Simulation summary

Task: estimate the DFT (r2SCAN) result for Co$_{3}$RhSi$_{8}$ [Pm$\bar{3}$m, cubic].
Answer: middle principal plasma frequency normalised by the highest 1, solar absorptance of a flat surface 43 %, visible light transmission (VLT) at 10 nm film thickness 50 %, LSPR quality factor −ε′/ε″ (λ = 633 nm) 0.00, spectral reflectance at 633 nm 32 % and difference in %R between polarizations (λ = 633 nm) 0 points

Q: What does DFT (r2SCAN) give for MnHg$_{2}$In$_{4}$Pb$_{2}$ [P2/m, monoclinic]?
A: The highest magnetic moment on any atom is 3.84 μB, the μ$_{0M}$ is 0.00 T, the magnitude of the spin polarization at the Fermi level is 0.00 % and the energetic preference for ferromagnetism over the lowest-lying alternative ordering is -13 meV per magnetic atom.

Task: estimate the DFT (r2SCAN) result for Al$_{4}$SiS$_{8}$ [I$\bar{4}$m2, tetragonal].
Answer: volumetric mass density 2.16 g/cm3 and E$_{coh}$ per atom 4.30 eV atom⁻¹

Task: estimate the r2SCAN+rVV10 with independent particles and G0W0's gap, where absorption reaches 1 per μm result for ordered Ga$_{0.75}$Al$_{0.25}$Sb [I$\bar{4}$2m, tetragonal] (remark: by direct transitions alone, 0.11 eV above the indirect gap).
Answer: E(α = 1 μm⁻¹) 1.25 eV

Q: What does DFT (r2SCAN) give for Lu2Y2C3 [I213]?
A: The magnetization M is 0.00 μB/atom.

Task: estimate the DFT (r2SCAN) result for Hf4Ru3CuSb4 [P-43m].
Answer: volumetric mass density 10.66 g/cm3, formation energy ΔE$_{cp}$ relative to the most competing phases -35 meV atom⁻¹, E$_{coh}$ per atom 5.52 eV atom⁻¹ and total density of states (TDOS) at E$_{F}$ 0.57 per eV per atom

Q: What does DFT (r2SCAN) give for the (311) surface of Zr9S [Fddd]?
A: The surface energy σ is 1.61 J m-2.

Task: estimate the DFT (r2SCAN) result for the (131) Lu$_{5}$Pb$_{3}$Ge surface [C2/m, monoclinic].
Answer: electron work function 3.29 eV

Task: estimate the r2SCAN+rVV10 result for the (20-1) surface of BaV2O6 [C2/m].
Answer: surface energy σ 0.49 J m-2

Task: estimate the r2SCAN+U result for TiB$_{2}$O$_{5}$ [R3m, rhombohedral].
Answer: calculated min. direct gap 1.96 eV

Q: What does DFT (PBEsol) give for CaRhH$_{3}$ [Pm$\bar{3}$m, cubic]?
A: The magnetization M is 0.00 μB/atom.

Task: estimate the DFT (r2SCAN) result for Li$_{3}$MgNiO$_{2}$F$_{3}$ [I4mm, tetragonal].
Answer: G-modulus 80 GPa and elastic modulus 194 GPa

Task: estimate the hybrid DFT (HSE06) result for Cu$_{4}$Si$_{5}$S$_{8}$ [I$\bar{4}$m2, tetragonal].
Answer: calculated electronic band gap 3.16 eV

Q: What does DFT (r2SCAN) give for Al2H [P42/mnm]?
A: The photon-energy span of the hyperbolic band is 0.00 eV, the chroma C* is 3, the L* colour parameter is 93, the CIELAB a* is -2, the b* (yellowness/blueness) is -2 and the minimum plasma frequency over polarization directions is 9.34 eV.

Q: What does r2SCAN+rVV10 give for Sc2S3 [Fddd]?
A: The magnetization M is 0.00 μB/atom.

Task: estimate the DFT (r2SCAN) result for YMo(BO$_{3}$)$_{2}$ [R$\bar{3}$, rhombohedral] (temperature: 300).
Answer: four-phonon scattering fraction for heat-carrying modes at 300 K from the Boltzmann transport equation with r2SCAN 5.2 %, phonon mean-free-path at a normalised accumulated thermal conductivity of 0.5 at 300 K (Peierls–Boltzmann equation, r²SCAN) 48.3 nm and r2SCAN-calculated κ$_{ph}$/CLTE at T = 300 K 4.04 MW/m

Task: estimate the r2SCAN+rVV10 result for the (211) surface of Ag3VSe4 [P-43m] (remark: may be polar).
Answer: surface energy σ 0.52 J m-2

Q: What does DFT (r2SCAN) give for the (0001) K$_{3}$TaNb$_{2}$(BO$_{3}$)$_{6}$ surface [P$\bar{1}$, triclinic]?
A: The surface energy σ is 0.34 J m-2.

Q: What does HSEsol give for InS9 [P-3]?
A: The calculated electronic band gap is 2.93 eV.

Task: estimate the DFT (r2SCAN) result for the (116) LiAl$_{2}$AsS$_{2}$ surface [I$\bar{4}$m2, tetragonal].
Answer: surface energy σ 0.66 J m-2

Task: estimate the r2SCAN+rVV10 result for BiMo3Te3 [Imma].
Answer: magnetization M 0.00 μB/atom

Q: What does r2SCAN+U give for perovskite-type copper(II) tantalate [Pmmm, orthorhombic]?
A: The volumetric mass density is 8.14 g/cm3 and the formation energy ΔE$_{cp}$ relative to the most competing phases is -7 meV atom⁻¹.

Q: What does r2SCAN+U+rVV10 with independent particles and r2SCAN+U+rVV10's gap, where absorption reaches 1 per μm give for LuCuO$_{3}$ [P$\bar{1}$, triclinic] (remark: by direct transitions alone, 0.23 eV above the indirect gap)?
A: The E(α = 1 μm⁻¹) is 0.60 eV.

Q: What does r2SCAN+rVV10 give for ThSnS [P4/nmm, tetragonal]?
A: The G-modulus is 60 GPa and the elastic modulus is 149 GPa.